Simulation summary

Compound, Space group, System, Method, Remark, Result
Hf2PbC MAX phase, -, r2SCAN structure, r2SCAN + Boltzmann transport with a constant mean free path, this method missed its lab check; so anisotropic that a polycrystal's value can lie far from the mean, Hall carrier concentration n_H at 295 K (from the magnitude of the mean R_H) 3.87 ×10²² cm⁻³; Hall mobility at 295 K normalized to a 1 nm mean free path 1.22 cm2/V·s
reaction Ir(MeCp)(chd)* + H* → Ir(chd)* + MeCpH* on Ir(111), -, "MeCpH: 1-methylcyclopentadiene, chd: 1,3-cyclohexadiene", r2SCAN+rVV10//rev-vdW-DF2, "the same calculation in rev-vdW-DF2 missed its lab check; only an estimate, as no saddle converged", E_a relative to separately adsorbed reactants 1.04 eV
gas-phase dissociation La(iPrCp) → La + iPrCp, -, -, ωB97M-V//ωB97X-D3(BJ), not checked against measurements; a ground state's spin is unsure; spin-contaminated; an atom's spin-orbit lowering may be too small, energy required to break the bond at T = 0 K 4.03 eV
gas-phase EI fragmentation CF3CH=CF2 + e⁻ → [F]⁺ + CF2CHCF2 + 2e⁻, -, "parent molecule: 1,1,3,3,3-pentafluoropropene", r2SCAN-D4//ωB97X-D3(BJ), -, thermodynamic energy threshold E_thr at 0 K 22.32 eV
alpha-Al2O3, "R-3c, rhombohedral", "V_{Al} center, charge -3, atom: O with 3 Al at 1.76 to 1.85 Å, 2.1 Å from the defect", HSE06 ΔSCF on r2SCAN geometries, such values missed their lab check, "E_B(O 1s) − E_B(O 1s, perfect crystal) -2.01 eV"
the aqueous cleavage of the Ti-N bond of Ti(NH2)3-NHTi(NH2)3 (a cluster model of a nitrogen-rich nitride of Ti) by H3PO4, -, "3 further explicit waters, etchant at 1 mol/L, a path on which the metal first binds the new group", ωB97M-V/C-PCM//B3LYP-D4, "this method missed its lab check; the change with temperature is unreliable; rough, as its top isn't a saddle; the metal has fewer neighbors than in many solids, so may react far more easily than its film; the metal may hold too few waters; ωB97M-V's barriers on metals are below measured ones; forms with a further bridge, which can be much lower, were left out", lg(k/s⁻¹) per bond from Eyring theory at 80 °C and c(etchant) = 1 mol/L 4.2; lg(k/s⁻¹) per bond from Eyring theory at 160 °C and c(etchant) = 1 mol/L 5.8
monoclinic (P21/c) HfO2 with Al on 3.12% of the cation sites and Ta on 3.12% of the cation sites, -, "stress-free, one quasi-random Hf30AlTaO64 cell", r2SCAN+rVV10, not checked against measurements, energy above the polar orthorhombic phase (Pca2_1) -47.7 meV per formula unit
bare ruthenium(0001), -, "HfCl4 adsorbed on a full inhibitor layer of CF3COOH (bound by CF3COOH → C2O2F3* + ½ H2; 6.3 per nm²), 1.57 nm² cell", optB88-vdW//r2SCAN+rVV10, not checked against measurements, "molecular adsorption energy, E(surface + molecule) − E(surface) − E(molecule) -0.45 eV"
amorphous HfO2 with 6.7 OH/nm², -, "reaction Hf(NMe2)4 → HfC8H24N4(H)* (in which the surface's O-H bond parts, with what it took from the surface in brackets; Hf(NMe2)4 = tetrakis(dimethylamido)hafnium) at a full inhibitor layer of pyrrole (bound by pyrrole + OH* → C4H4N* + H2O; 3.3 per nm²), 1.19 nm² cell", r2SCAN+rVV10, not checked against measurements; one patch of a glass that a learned potential made, E(adsorbed products) − E(separated reactants) -1.78 eV
one tantalum atom on an unsupported 1H-MoSe2 monolayer with a pair of selenium vacancies stacked directly above one another in the two faces, -, -, HSE06+rVV10 on r2SCAN+rVV10 geometries, not checked against measurements; leaving the opening costs more, out-of-plane migration barrier through the layer from the landing site 1.77 eV
LaF3(0001), -, "reaction La(acac)* + F* + Hacac(g) → La(acac)2* + HF(g) at a top La atom (originally bonded to 9 F), 1.33 nm² cell", ωB97M-V//r2SCAN+rVV10, not checked against measurements; a state may be metastable, energy change on ligand uptake -0.02 eV
gaseous TiCl3(OSiMe3), -, name: trichloro(trimethylsiloxo)titanium, ωB97X-D3(BJ), -, distance from central Ti to ligand Cl 2.188 Å; Ti–O separation 1.722 Å; smallest Cl–Ti–Cl bond angle 109 °; largest Cl–Ti–Cl bond angle 111 °; smallest Cl–Ti–O bond angle 107 °; widest Cl–Ti–O angle 110 °
free pair of neutral iodine and osmium atoms, -, "lowest electronic state found, head-on collision, by centre-of-mass energy", scalar-relativistic r2SCAN, not checked against measurements, closest-approach distance at 300 eV 1.015 Å; closest-approach distance at 1000 eV 0.760 Å; closest-approach distance at 3000 eV 0.560 Å
(101) face of alpha-cristobalite SiO2 with 2.4 O-bound trimethylsilyl groups and 2.4 OH groups per square nanometre, -, "O atom (in C2H4O2; bonded to C, and to Si of the surface; accepting an H bond from O) of reacted acetic acid (turned into C3H7O2 (with CH3 from the slab, on Si)), coverage 0.61 per nm²", r2SCAN on r2SCAN+rVV10 geometries, one of several forms of this termination; other products may be lower, "ground-state q_Bader(O) -1.39 e; final-state Bader charge of O, including the core-hole charge -0.80 e; adsorbate Bader electron gain in the core-hole state (overstates charge transfer) 0.38"
amorphous 2:1:1 indium-gallium-zinc oxide, -, "In atom (neighbours O at 2.04, 2.09, 2.14 and 2.17 Å; nearest metal Zn at 3.25 Å; 2.22 Å from the defect) at an O vacancy (charge +2; the missing O was bonded to 2 In and 1 Ga; nearest metals In at 2.2 Å, Ga at 2.7 Å, Zn at 2.7 Å, In at 2.7 Å and Zn at 3.0 Å)", LAK ΔSCF on r2SCAN geometries, "not checked against measurements; a learned potential made the glass; without the cell's charged background, about 0.2 eV higher per unit of positive charge", In 3d BE shift vs. mean In BE of the defect-free film 0.81 eV
hydrogen interstitial (H_i) in amorphous In-Ga oxide with In:Ga = 2:1, -, mean over sites, HSE06 (relaxed in HSE06), "a learned potential made the glass; not checked against measurements; the RPA puts such levels lower in energy; some of its traps are shallow in r2SCAN, and may ionise in a larger cell", "(+/-) defect level below the bottom of the conduction band -0.95 eV; energy separation E_C − E_T for the +1/-1 transition, each charge state having made any downhill hop -0.97 eV"
wurtzite ZnO with Na on 8.33% of the cation sites and Al on 8.33% of the cation sites, -, "stress-free, one quasi-random Zn40Na4Al4O48 cell", DFT (PBEsol), not checked against measurements, clamped static relative permittivity perpendicular to the c axis 9.75; ε_33^S (static) 10.61
amorphous phase of Rh2Si, -, melt-quenched, DFT (PBEsol), a learned potential made the glass, Si-to-closest-Si separation (typ.) 2.95 Å; typical separation between each Si atom and its closest Rh atom 2.33 Å; Rh-to-closest-Rh separation (typ.) 2.68 Å
beta-Ga2O3, C2/m, "Si on Ga's site next to interstitial H, charge 0, on the Ga site with 4 O at 1.84 to 1.87 Å", r2SCAN meta-GGA, such values missed their lab check, "initial-state O 1s BE shift vs. pristine bulk (one atom, 3.6 Å from defect center) 0.12 eV"
polar orthorhombic Hf0.5Zr0.5O2 (space group 29) with cation-site Ca at 6.25% and compensating O vacancies on 3.12% of the O sublattice, -, "(111) film at 0% biaxial strain, one quasi-random Hf15Zr15Ca2O62 cell", r2SCAN+rVV10, -, mean Born dynamical charge of Ca 2.54 e; mean Born dynamical charge of Hf 5.18 e; mean Born dynamical charge of Zr 5.27 e; mean Born dynamical charge of O -2.61 e
the gas-phase dissociative electron attachment e⁻ + Hf(NMe2)(OH)2 → Hf(NMe2)(OH)⁻ + OH, -, -, CCSD(T)//ωB97X-D3(BJ), not checked against measurements, thermodynamic energy threshold E_thr at 0 K 5.30 eV
the gas-phase dissociative ionization e⁻ + SiMe2(vinyl) → SiMe2 + C2H3⁺ + 2 e⁻, -, -, ωB97M-V//ωB97X-D3(BJ), not checked against measurements, thermodynamic energy threshold E_thr at 0 K 11.45 eV
fcc Cu Σ11 (113)[1-10] symmetric tilt GB with Co at the boundary, -, "substituting for Cu, 4.72 solute atoms per nm²", r2SCAN + Landauer transport, this method missed its lab check on pure metals' clean boundaries; the solute hardly binds there; the solute's site lies off the boundary plane; the functionals differ widely on the added resistance; what a magnetic solute adds depends strongly on the functional; may not be converged, RA_↑ 0.137 fΩ m²; specific resistance of the spin-down channel 0.436 fΩ m²
"antipolar Pbca phase of HfO2 with In and Nb substituted on 6.25% and 6.25% of the cation sites, respectively", -, "stress-free, one quasi-random Hf28In2Nb2O64 cell", r2SCAN meta-GGA, not checked against measurements, energy above the polar orthorhombic phase (Pca2_1) -12.3 meV per formula unit
cubic Au, "Fm-3m, cubic", "in shear on (110) along [001], other stresses relaxed", r2SCAN meta-GGA, -, change in volume when sheared to 1.4% strain 0.0 %; change in volume when sheared to 3.5% strain 0.1 %; change in volume when sheared to 7% strain 0.4 %
free pair of neutral zinc and selenium atoms, -, "lowest electronic state found, spin-unrestricted", scalar-relativistic r2SCAN, -, expectation value of the S² operator with the atoms 2 Å apart 0.00; expectation value of the S² operator with the atoms 2.2 Å apart 0.00
amorphous Si3N4 surface with 4.3 NH2 and 4.3 NH groups per nm², -, "I atom (bonded to Hf; one of 4 alike) of intact adsorbed HfI4, coverage 0.86 per nm²", r2SCAN on r2SCAN+rVV10 geometries, "one small patch, and a learned potential made the glass; the surface is metastable, as it has a lower form; at best metastable, as a reacted form is lower", "ground-state q_Bader(I) -0.57 e; final-state Bader charge of I, including the core-hole charge 0.06 e; adsorbate Bader electron gain in the core-hole state (overstates charge transfer) 0.16; range (max − min) of I 3d5/2 shifts over like atoms in the initial-state approximation 0.08 eV"
amorphous 2:2:1 indium-gallium-zinc oxide, -, "Ga atom (bonded to 4 O; 2.37 Å from the defect) at interstitial H (charge -1; as a hydroxyl; nearest metals Ga at 2.4 Å, In at 2.6 Å, In at 2.6 Å, In at 2.6 Å and In at 2.9 Å)", r2SCAN meta-GGA, "not checked against measurements; a learned potential made the glass; it may ionize in a larger cell; metals trap two of the electrons, and in HSE06 such forms are almost never as stable as charge +1; without the cell's charged background, about 0.2 eV higher per unit of positive charge; with the core hole its sign may differ", initial-state Ga 1s core-level shift (CLS) from the mean Ga binding energy in the defect-free film -0.41 eV; initial-state Ga 1s core-level binding energy shift relative to the same atom in the defect-free structure 0.12 eV
cubic Al3Sc, "Pm-3m, cubic", Mg_{Sc} center, RPBE on r2SCAN geometries, not checked against measurements, "defect formation energy of dissolved Mg, chemical potentials fixed by bulk Mg and bulk Sc 2.08 eV"
a-InGaZnO4 obtained at a quenching rate of 3 K ps⁻¹, -, "Zn atom (neighbours O at 1.93, 1.98, 2.05 and 2.20 Å; nearest metal Ga at 2.78 Å; 1.87 Å from the defect) at an O vacancy (charge +1; the missing O was bonded to 1 In, 1 Ga and 2 Zn; nearest metals Zn at 1.9 Å, Ga at 2.0 Å, In at 2.5 Å, Zn at 2.9 Å and Ga at 3.7 Å)", r2SCAN meta-GGA, a learned potential made the glass; this form is never the stable one in HSE06, site-projected s spin magnetisation (PAW sphere) 0.008 electrons; p-projected spin density integrated over the atomic PAW sphere 0.013 electrons; atomic d spin population ρ_d within the PAW radius 0.023 electrons
gas-phase reaction e + GaOI → GaI + O⁺ + 2e, -, -, PBE0-D3(BJ)//ωB97X-D3(BJ), not checked against measurements, thermodynamic energy threshold E_thr at 0 K 16.91 eV
diamond cubic Si, -, "As_{i} center, in its lowest form at each charge", r2SCAN meta-GGA, -, "lowest eigenvalue of the elastic dipole tensor in charge state -1, with the Fermi level at the VBM (positive for lattice expansion) 3.5 eV; median eigenvalue of P_ij for q = -1 and E_F = E_v (positive = lattice expansion) 6.0 eV; highest elastic dipole principal value for the defect with charge -1, Fermi level at the top of the valence band (expansion positive) 23.5 eV"